Calculated properties

According to r²SCAN+rVV10, a surface O atom (bonded to 2 Zr; accepting an H bond from N; 0.4 Å below the adsorbate-free surface's top heavy atom) beside reacted Hf(NEt2)4 (turned into C16H41HfN4 (with H from the slab, on O)) on hydroxylated monoclinic ZrO2(-111) surface (4.5 bridging OH/nm²) (surface concentration Γ = 0.56 nm⁻²) (remark: other products may be lower) has a minimum O–Zr bond length of 2.00 Å, a distance from O to its farthest bonded Zr neighbor of 2.04 Å and a H-bond distance as acceptor, measured to the H on the donor N of 1.79 Å.